First-principles data

compound & space group & method & λ_dip (reflectance) [nm] & dip reflectivity R_dip [%] \\
\hline
HfPtGa2 & Cmcm & DFT-r2SCAN & 500 & 49 \\
Zr6C5O & C2/m & DFT-r2SCAN & 650 & 29 \\
ScCu2Zn10 & Fmmm & DFT-r2SCAN & 530 & 56 \\
Ag2I2Cl5 & C2/m & r²SCAN+rVV10 & 500 & 11 \\